optB86b-vdW run on YScAg4 (C2/m) finished: average DOS within approximately ±0.2 eV of the Fermi level = 0.425 states/eV per atom
PET-OMAD-S (machine-learned potential) run on CaCdF4 (P4/mmm) finished: GH = 33.99 GPa, VRH-averaged elastic modulus E = 91.44 GPa, highest zone-center phonon frequency of the computed cell = 388.2 1/cm, ΔH_mix relative to CaF2 (Fm-3m) and CdF2 (Fm-3m) = 1.051 meV atom⁻¹, VRH Poisson's ratio = 0.345, longitudinal sound velocity vl (polycrystalline) = 5.469 km s⁻¹